[DFT (r2SCAN)] Zr2Ga2Al in C2/m: shear modulus G = 75.2 GPa, Young's modulus of elasticity = 187 GPa, Poisson's coefficient ν = 0.24, volumetric mass density = 6.33 g/cm³, bulk modulus B = 120 GPa, elastic anisotropy (universal index) = 0.48
[DFT (r2SCAN)] Y2Au3Ga in Pmm2: ΔH_f = -0.88 eV/atom